We ran r2SCAN on the 193Ir Mössbauer spectrum of Ir5PdAl6 (space group Cmmm) and found that its mean IS (vs. metallic Ir) is -0.42 mm/s.
When Y₇Ta₃O₁₈ (space group P-1, #2) is calculated with HSE06, the computed direct band gap is 4.73 eV, the computed E_gap with SO coupling is 4.53 eV and the computed lowest direct energy gap with spin–orbit effects is 4.69 eV.
When BaZrSe3 (space group Pm-3m) is calculated with r2SCAN+rVV10, the electron DOS effective mass is 0.97 mₑ, the N_c at 300 K is 2.4e+19 per cm³, the energy separation between the two lowest conduction bands is 0.00 eV, the hole effective mass m_p* is 0.78 mₑ, the effective hole mass for density of states calculations is 2.2 mₑ and the effective density of states in the valence band at 300 K is 8e+19 per cm³.
When CaSn₂F₁₁ (space group Ibam, #72) is calculated with r2SCAN, the EFG V_zz (Ca) is 0.43 ×10²¹ V/m², the asymmetry parameter η of the Ca EFG tensor is 0.47, the magnitude of e²qQ/h at the Ca site is 0.427 MHz, the highest NQR transition frequency for Ca is 0.089 MHz, the EFG V_zz (Sn) is 18.8 ×10²¹ V/m² and the asymmetry parameter η of the Sn EFG tensor is 0.16.
When Sc2Te3 (space group P-31c) is calculated with r2SCAN+rVV10, the mean Bader charge on scandium atoms is 1.69 e and the mean Bader charge on tellurium atoms is -1.12 e.
When La₃Ag₄Sn₂ (space group C2/m, #12) is calculated with r2SCAN, the optical absorption per unit volume of a small spherical particle in water between 400 and 700 nm is 22 μm²/μm³ and the optical absorption per unit volume of a small spherical particle in water between 700 and 1350 nm is 5.3 μm²/μm³.
We ran r2SCAN on Ba₅SrCa₂ (space group Pmc2₁, #26) and found that its average Bader volume of Ba is 55.5 Å^3, its average Bader volume of Sr is 58.0 Å^3 and its average Bader volume of Ca is 66.9 Å^3.
When Cs₂AcBiSe₄ (space group P2/m, #10) is calculated with r2SCAN+rVV10, the atomic volume is 35.9 Å³ per atom.
We ran r2SCAN on Ca₂Y₃NpN₆ (space group C2/m, #12) and found that its hole mass along an axis tilted 13° from [101] is 1.5 mₑ, its hole effective mass along the b axis is 3.6 mₑ and its hole mass along an axis tilted 13° from [10−1] is 9.1 mₑ.
We ran r2SCAN+rVV10 shifted to the HSE06 gap on Li₂OsBr₆ (space group P-31m, #162) and found that its ordinary-ray index of refraction at a wavelength of 589 nm is 2.15 and its refractive index for 589 nm light polarised parallel to the c-axis is 2.44.
Experimentally, CuAlSe2 (I-42d) has a band gap of 2.6 eV. We ran HSE06 on CuAlSe₂ (copper aluminum diselenide) (space group P4₂/m, #84) and found that its computed band gap is 3.39 eV.
We ran r2SCAN+U on CaCrAmO₄ (space group P-1, #2) and found that its electron effective mass m* is 24.00 mₑ.
We ran r2SCAN on WRh6Sn (space group P4/mmm) and found that its W 5d PDOS per atom integrated over occupied states is 4.7, its centre of gravity of the occupied W 5d states with respect to the Fermi energy is -3.58 eV, its Rh 4d PDOS per atom integrated over occupied states is 8.2, its centre of gravity of the occupied Rh 4d states with respect to the Fermi energy is -2.93 eV, its Sn 5s PDOS per atom integrated over occupied states is 1.4 and its centre of gravity of the occupied Sn 5s states with respect to the Fermi energy is -8.16 eV.
When Li₂PaIrO₆ (space group R-3, #148) is calculated with r2SCAN, the O 2p PDOS per atom integrated over occupied states is 4.8 and the occupied O 2p band center relative to the valence band maximum is -3.65 eV.
When YNiAl4 (space group Pmma) is calculated with r2SCAN, the average Bader volume of Y is 16.5 Å^3, the average Bader volume of Ni is 28.9 Å^3 and the average Bader volume of Al is 14.2 Å^3.
We ran r2SCAN shifted to the HSE06 gap on Ca₂MgPoO₆ (space group P2₁/c, #14) and found that its index of refraction at 589 nm for light polarized 6° from the c-axis is 2.05, its index of refraction for b-polarized light (589 nm) is 2.05 and its index of refraction at 589 nm approximately perpendicular to the bc-plane is 2.07.
When LaMoO₄ (space group I4₁/a, #88) is calculated with r2SCAN+U, the effective density of states in the valence band at 300 K is 3.5e+20 per cm³, the ΔE to next VB (same spin) is 0.01 eV and the energy offset to the valence-band maximum of the other spin channel is 2.55 eV.
We ran r2SCAN on ZrTi3Se6 (space group R-3) and found that its K_0 is 57 GPa.
When Na₂Ni(AsO₄)(CO₃) (space group P2₁/m, #11) is calculated with r2SCAN+U, the atomic volume is 12.7 Å³ per atom.
We ran r2SCAN+rVV10 on C15H13BrN2O (space group P21) and found that its mean Bader charge on carbon atoms is 0.15 e, its mean Bader charge on hydrogen atoms is 0.13 e, its mean Bader charge on oxygen atoms is -1.26 e, its mean Bader charge on nitrogen atoms is -1.31 e and its mean Bader charge on bromine atoms is -0.09 e.
When Na₂Mg₂O₃ (space group P2₁/c, #14) is calculated with r2SCAN, the convex hull distance ΔE_hull is 45 meV atom⁻¹, the E_coh is 4.25 eV per atom and the volumetric mass density is 2.63 g/cm3.
When Sc₄BiSbTe₂ (space group P2/m, #10) is calculated with r2SCAN+rVV10, the average Bader volume of Sc is 12.5 Å^3, the average Bader volume of Bi is 39.4 Å^3, the average Bader volume of Sb is 38.4 Å^3 and the average Bader volume of Te is 38.6 Å^3.
We ran r2SCAN on Y₃GeO₂ (space group Immm, #71) and found that its heat of formation is -2.21 eV per atom.
We ran r2SCAN on MgZn2-type UNi₂ (remark: metallic, and in good metals electrons carry most of the heat) and found that its Pugh's ratio B/G is 2.49, its P-wave velocity V_P is 4.05 km/s, its shear sound velocity is 2.07 km/s, its Debye-averaged speed of sound is 2.32 km/s, its θ_D is 285 K and its minimum lattice contribution to the thermal conductivity is 0.77 W/mK.
When Zr₃TaSi₂ (space group Fmm2, #42) is calculated with r2SCAN, the bare conduction-electron plasma energy E_p is 3.15 eV, the lowest bare plasma energy over all polarisations is 2.03 eV, the energy of the lowest-lying plasmon is 18.31 eV, the solar absorptance at zero transmittance is 44 %, the daylight transmission at 10 nm thickness is 23 % and the spectral extent of optical hyperbolicity is 0.00 eV.
When La₂SnN (space group Cccm, #66) is calculated with r2SCAN+rVV10, the Im ε_inter at ħω = 0.5 eV is 34, the Im ε_inter at ħω = 0.75 eV is 19, the Im ε_inter at ħω = 1 eV is 26, the Im ε_inter at ħω = 1.25 eV is 16, the Im ε_inter at ħω = 1.5 eV is 13 and the Im ε_inter at ħω = 2 eV is 8.4.
We ran r2SCAN on Ag₃PO₄ (silver phosphate) (space group P-43n, #218) and found that its dE_g/dP is 4.8 meV/GPa, its computed volume deformation potential of the band gap a_V is -0.45 eV, its computed a_V (lowest direct gap) is -0.45 eV and its bulk modulus of elasticity is 93.1 GPa.
When CaPtTeO₆ (space group P-31c, #163) is calculated with r2SCAN shifted to the HSE06 gap, the direct absorption edge (α = 1 μm⁻¹) is 4.31 eV, the computed absorption onset relative to the band gap is 0.12 eV, the direct absorption edge (α = 10 μm⁻¹) is 4.58 eV, the optical absorption coefficient for vertical transitions at a wavelength of 589 nm is 0.00 per μm and the ideal solar conversion efficiency of a 0.5 micron thick PV cell without phonon-assisted absorption is 0.0 %.
When Ag2S (space group Cmcm) is calculated with r2SCAN, the valence-band separation E_v1 − E_v2 is 0.25 eV.
We ran r2SCAN+SOC on C₁₅H₁₆N₂OS (space group P2₁, #4) and found that its spin splitting of the valence band is 1 meV and its SOC-induced conduction-band spin splitting is 0.00 meV.
When Hg6SnP4Cl6 (space group P213) is calculated with r2SCAN, the convex hull distance ΔE_hull is 0.0 meV atom⁻¹, the E_coh is 2.22 eV per atom, the volumetric mass density is 6.42 g/cm3 and the formation enthalpy with spin-orbit coupling is -0.614 eV per atom.
When SrBi₂O₄ (space group R-3m, #166) is calculated with r2SCAN+rVV10 (remark: elastically unstable), the 11 component of the elastic stiffness tensor in Voigt notation is 123 GPa, the 12 component of the elastic stiffness tensor in Voigt notation is 103 GPa, the 13 component of the elastic stiffness tensor in Voigt notation is 22.7 GPa, the 33 component of the elastic stiffness tensor in Voigt notation is 51.1 GPa, the 44 component of the elastic stiffness tensor in Voigt notation is -2.5 GPa and the 14 component of the elastic stiffness tensor in Voigt notation is -2.3 GPa.